r²SCAN+D3(BJ) predicts that As2Sb2Te3 (space group Pm) has a mean density of states in a window of roughly ±0.4 eV centred on EF of 0.164 states/eV per atom.